Task: estimate the DFT-PBEsol result for N lattice sites left vacant at random in TaN (space group #225) (5.8 per 100 lattice sites, or 12% of the N sites) (remark: the perfect host distorts too).
Answer: g(EF), electronic density of states per atom at the Fermi level 0.33 states/(eV atom)

Q: What does DFT-PBEsol give for a random distribution of interstitial carbon in Ir (space group #225) (5.8 per 100 lattice sites)?
A: The g(EF), electronic density of states per atom at the Fermi level is 0.96 states/(eV atom).